Simulation summary

Calculations on the (010) surface of CaLaMnNbO6 (space group Pc) (on: cation) with r²SCAN+U yield a H adsorption energy at a metal or metalloid cation site of 0.22 eV.